DFT results

Compound & Space group & Case & Theory & Remark & Result \\
\hline
half-Heusler yttrium palladium bismuthide & F-43m, no. 216 & neutral bismuth monovacancy, 24-atom supercell, referenced to the pure elements & r²SCAN & - & formation energy E_f 3.80 eV \\
trigonal NaMgCuF6 & P312, no. 149 & neutral hydrogen interstitial, 27 atoms/cell & HSE & - & computed largest spacing between adjacent energy levels near the Fermi level 3.325 eV; computed gap between the highest occupied and lowest unoccupied levels 0.102 eV; M_tot per cell 5 μB; largest local spin magnetic moment μ_spin 1.299 μB \\
orthorhombic MgMnZn6(010) surface & Amm2, no. 38 & slab thickness = 4.1 Å & AM05 & - & workfunction 3.14 eV \\
SrAl2S4 & Cccm & neutral Sr-on-Al antisite, 28-atom cell & SOGGA & doubtful & M_tot per cell 0.500 μB; largest local spin magnetic moment μ_spin 0.126 μB \\
orthorhombic gallia (Ga2O3) & Pbcn, no. 60 & (100) facet, slab thickness = 3.7 Å & HSE & - & nearest-neighbor distance averaged over all atoms 1.892 Å; z_max − z_min of the slab's atomic positions 2.323 Å; minimum distance between any two atoms 1.887 Å \\
AgBiW2O8 & C2/m & - & HISS & - & computed largest spacing between adjacent energy levels near the Fermi level 4.496 eV; computed gap between the highest occupied and lowest unoccupied levels 4.496 eV \\
monoclinic Ca4Bi4O8IBr3 & Cm, no. 8 & - & MACE-MPA-0+D3(BJ) (machine-learned potential) & - & formation energy from the elements -2.19 eV per atom \\
monoclinic TeSe2 & C2, no. 5 & atomically thin sheet, 2-layer & SCAN+rVV10 & - & CBM effective mass 0.33 mₑ \\
rhombohedral Y4Ir2Pd & R-3m, no. 166 & zirconium dopant on an yttrium site (7-fold site), 1/16 substitution & GGA-PBEsol & - & substitutional energy 0.26 eV \\
D019 Mn3Ga & P63/mmc, no. 194 & tungsten dopant on a gallium site, 1/6 substitution & GGA-PBEsol & not the ground state; doubtful & electronic DOS in a window of about ±0.4 eV centered on the Fermi energy 1.201 states/eV per atom; degree of spin polarisation around EF -4.82 %; M_tot per cell 0.877 μB; largest local spin magnetic moment μ_spin 1.665 μB \\
La2Ir3AgGa4 & P-4m2 & neutral Ga vacancy (site 2 of 3), 30-atom cell, from the pure elements & r2SCAN+rVV10 & - & formation energy E_f 2.20 eV \\
tetragonal ZrRh5Si & P4/mmm, no. 123 & iron dopant on a rhodium site (11-fold site), 1/20 substitution & GGA-PBEsol & - & electronic DOS in a window of about ±0.4 eV centered on the Fermi energy 0.869 states/eV per atom; degree of spin polarisation around EF -4.46 %; M_tot per cell 3.081 μB; largest local spin magnetic moment μ_spin 2.674 μB \\
PtAu3 & P-6m2 & Co substituting for Pt, 1 in 9 & SevenNet-l3i5 (machine-learned potential) & - & substitutional energy 0.73 eV \\
La2Pd2PAsO2 & P4mm & Si substituting for As, 1 in 4 & HSE & - & substitutional energy 0.15 eV \\
Hf2Pd2Au & Cmcm & (001) surface, 9.7 Å film & HSE & - & electronic DOS in a window of about ±0.2 eV centered on the Fermi energy 0.457 states/eV per atom \\
In7P5As2 & I-4m2 & Ge substituting for In (site 2 of 4), 1 in 14 & HSE & doubtful: it includes the strain energy of another functional's geometry & substitutional energy 1.51 eV \\
YGaGe & P3m1 & - & r2SCAN+D3(BJ)-ATM & - & formation energy from the elements -0.76 eV per atom \\
Zr4Mn & I4/m & (101) surface, 8.9 Å film & r²SCAN & - & specific surface energy 2.03 J/m2 \\
tetragonal Rh2Pt3(110) surface & I4/mmm, no. 139 & slab thickness = 5.8 Å & GGA-PBEsol & - & electronic DOS in a window of about ±0.2 eV centered on the Fermi energy 1.870 states/eV per atom \\
α-elemental tin & Fd-3m, no. 227 & magnesium on a lattice site, 1/32 substitution & HSE & doubtful & electronic DOS in a window of about ±0.4 eV centered on the Fermi energy 0.234 states/eV per atom \\
orthorhombic Bi2OS2 & Cmc21, no. 36 & tin dopant on a bismuth site (3-fold site), 1/12 substitution & HSE & doubtful: it includes the strain energy of another functional's geometry & substitutional energy 0.51 eV \\
monoclinic Cu2HfS3(100) surface & P21/m, no. 11 & slab thickness = 18.1 Å & HSE & - & nearest-neighbor distance averaged over all atoms 2.308 Å; z_max − z_min of the slab's atomic positions 16.24 Å; minimum distance between any two atoms 2.226 Å \\
Ga6Al2P5Sb3 & R3m & - & PET-OMAD-S (machine-learned potential) & - & incompressibility 65 GPa \\
tetragonal NbRu2RhAl2(110) surface & P4mm, no. 99 & slab thickness = 4.3 Å & HSE & - & workfunction 4.50 eV \\